{"compound": "amorphous indium gallium zinc oxide with an atomic ratio of In:Ga:Zn = 2:2:1", "system": "Ga atom (bonded to 5 O at 1.86 to 2.06 Å) (the 3rd highest in coupling of 3 such), defect-free, quenched sample 5", "method": "HSE06 on r2SCAN geometries", "remark": "such values missed their lab check; a learned potential made the glass; the sign means little, as η is near 1", "⁷¹Ga quadrupolar coupling constant C_Q [MHz]": -13.1}